DFT results

HSE06+D3(BJ) predicts that monoclinic Cd5HgO6 (space group C2/m, no. 12) (remark: doubtful: it includes the strain energy of another functional's geometry) has an energy of mixing from HgO and CdO in the C2/c structure of 26.36 meV/atom.